Calculated properties

Task: estimate the N12-SX result for K$_2$Li$_2$HfSe$_4$ in C2/m, no. 12 (remark: doubtful).
Answer: hole mass (harmonic mean over directions) 0.591 m_e

Task: estimate the PBEsol result for MgCd$_2$Hf$_3$N$_6$ in P31m, no. 157.
Answer: hole mass (harmonic mean over directions) 0.426 m_e and energy of mixing from MgHfN2 and CdHfN2 in the P3m1 structure -2.535 meV/atom

Task: estimate the r²SCAN+D3(BJ) result for Ca$_2$MgTe$_3$ in Immm, no. 71.
Answer: hole mass (harmonic mean over directions) 0.376 m_e and median energy of the optical transitions 5.231 eV

Q: What does MS-PBEl give for B$_5$PAs$_2$Sb$_2$ in Imm2, no. 44?
A: The hole mass (harmonic mean over directions) is 0.243 m_e.

Task: estimate the rMS-RPBEl result for Sn$_2$Ge$_3$Se$_2$Te$_3$ in R3m, no. 160 (remark: doubtful: the gap is so narrow that the bands may be inverted).
Answer: hole mass (harmonic mean over directions) 0.299 m_e

Q: What does LDA give for AlGeO$_3$ in P$\bar{3}$1m, no. 162?
A: The hole mass (harmonic mean over directions) is 0.660 m_e.

Task: estimate the HSE03 result for silver chromium thiophosphate (AgCrP$_2$S$_6$) in P2/c, no. 13 (remark: not the ground state; doubtful).
Answer: hole mass (harmonic mean over directions) 1.694 m_e

Q: What does PBEsol+U give for LaCrCl6 in Fm-3m (remark: doubtful)?
A: The hole mass (harmonic mean over directions) is 1.845 m_e.

Task: estimate the rVV10 result for a freestanding sheet of PdSe$_6$I$_2$ in P$\bar{1}$, no. 2 (1 layer) (remark: doubtful: it relaxed to a cell whose proportions differ from the given one's by over 8%).
Answer: hole mass (harmonic mean over directions) 1.089 m_e

Q: What does r²SCAN+rVV10 give for SiSbTe3 in R-3?
A: The hole mass (harmonic mean over directions) is 0.679 m_e.

Q: What does r²SCAN give for Ag$_3$AuAl$_4$O$_8$ in Imm2, no. 44?
A: The hole mass (harmonic mean over directions) is 0.528 m_e and the energy of mixing from AgAlO2 and AuAlO2 in the P63/mmc structure is -8.677 meV/atom.

Task: estimate the optB86b-vdW result for Sn2Te5 in C2/m.
Answer: hole mass (harmonic mean over directions) 0.176 m_e

Task: estimate the optB86b-vdW result for BaMg$_2$S$_3$ in Immm, no. 71.
Answer: hole mass (harmonic mean over directions) 0.514 m_e

Q: What does r²SCAN+D3(BJ) give for a sheet of AsSe2 in C2/m (2 layers)?
A: The hole mass (harmonic mean over directions) is 0.244 m_e.

Task: estimate the vdW-DF3-opt2 result for ScAl$_2$B$_3$N$_6$ in P31m, no. 157 (remark: doubtful).
Answer: hole mass (harmonic mean over directions) 2.213 m_e

Task: estimate the r²SCAN result for Hf4Pt2NiPdGe4 in Cm.
Answer: hole mass (harmonic mean over directions) 0.401 m_e and energy of mixing from Hf2PtNiGe2 and Hf2PtPdGe2 in the R3m structure 1.801 meV/atom

Q: What does HSEsol give for TiPtO$_4$ in I4$_1$md, no. 109?
A: The hole mass (harmonic mean over directions) is 1.423 m_e.

Task: estimate the rVV10 result for LaFCl$_2$ in Cmcm, no. 63.
Answer: hole mass (harmonic mean over directions) 1.057 m_e

Task: estimate the r²SCAN result for Hg$_3$Te$_2$S in C2, no. 5.
Answer: hole mass (harmonic mean over directions) 1.007 m_e

Task: estimate the PBEsol result for BeZn3SeS3 in R3m.
Answer: hole mass (harmonic mean over directions) 0.438 m_e, shear modulus (Hill average) 38.22 GPa, Young's modulus (Hill average) 98.73 GPa, highest zone-centre vibration of the computed cell 494.0 cm⁻¹, energy of mixing from BeZn3Se4 and BeZn3S4 in the P-43m structure 8.217 meV/atom and Poisson's ratio (Hill average) 0.291

Q: What does LDA give for Ga$_2$AlAs$_3$ in Cc, no. 9?
A: The hole mass (harmonic mean over directions) is 0.134 m_e.

Task: estimate the PBEsol result for Cs4Se2Te3S in P1 (remark: doubtful).
Answer: hole mass (harmonic mean over directions) 1.556 m_e

Q: What does r²SCAN give for RbHg$_2$InTe$_4$ in I222, no. 23?
A: The hole mass (harmonic mean over directions) is 1.123 m_e.

Task: estimate the PBEsol result for MgPb$_2$S$_2$Se in P$\bar{3}$m1, no. 164 (remark: doubtful: the gap is so narrow that the bands may be inverted).
Answer: hole mass (harmonic mean over directions) 0.233 m_e

Task: estimate the TASK result for Be$_2$CuGaSe$_4$ in I$\bar{4}$2m, no. 121.
Answer: hole mass (harmonic mean over directions) 0.501 m_e

Q: What does r²SCAN give for Zr$_8$Pd$_5$Pt$_3$Sn$_2$Ge$_2$Si$_4$ in Cm, no. 8?
A: The hole mass (harmonic mean over directions) is 0.502 m_e and the energy of mixing from Zr4Pt4SnGeSi2 and Zr4Pd4SnGeSi2 in the Pm structure is -0.947 meV/atom.

Q: What does GAM give for CsK$_2$Au$_3$C$_6$ in C2/m, no. 12?
A: The hole mass (harmonic mean over directions) is 0.825 m_e and the energy of mixing from CsAuC2 and KAuC2 in the P4/mmm structure is 12.77 meV/atom.

Task: estimate the PBEsol result for Ba$_4$SnF$_{10}$ in I4/m, no. 87 (remark: doubtful).
Answer: hole mass (harmonic mean over directions) 5.019 m_e

Q: What does PBEsol give for sodium copper silver arsenide (Na10CuAgAs4) in P2/m?
A: The hole mass (harmonic mean over directions) is 0.475 m_e, the shear modulus (Hill average) is 10.61 GPa, the Young's modulus (Hill average) is 28.20 GPa, the highest zone-centre vibration of the computed cell is 283.4 cm⁻¹, the median energy of the optical transitions is 2.898 eV and the energy of mixing from Na5AgAs2 and Na5CuAs2 in the R-3m structure is 1.216 meV/atom.

Task: estimate the PBEsol result for Mg$_4$ZnSTeSe$_3$ in P1, no. 1.
Answer: hole mass (harmonic mean over directions) 0.531 m_e, median energy of the optical transitions 5.544 eV and energy of mixing from Mg4ZnSSe4 and Mg4ZnSTe4 in the P1 structure 13.61 meV/atom

Task: estimate the r²SCAN+D3(BJ)-ATM result for NaBi2NbO6 in P21/c (remark: doubtful).
Answer: hole mass (harmonic mean over directions) 0.830 m_e

Q: What does PBEsol give for Pb2TeO5 in C2/m?
A: The hole mass (harmonic mean over directions) is 1.367 m_e, the shear modulus (Hill average) is 13.35 GPa, the Young's modulus (Hill average) is 35.70 GPa, the highest zone-centre vibration of the computed cell is 748.7 cm⁻¹, the Poisson's ratio (Hill average) is 0.338 and the longitudinal speed of sound in a polycrystal is 2.700 km/s.